First-principles data

compound & space group & case & method & spin density integrated over the atom's Voronoi cell [electrons] \\
\hline
α-quartz SiO$_{2}$ & P3$_{2}$21 & substitutional Cr impurity at the Si site ($\mathrm{Cr_{Si}}$), charge -1, spin 3/2, about C2 symmetry, nucleus: Si with 4 O at 1.58 to 1.63 Å, 3.16 Å from the atom with the most spin, mean of 2 alike & DD-PBE0 on HSE06 geometries & 0.006 \\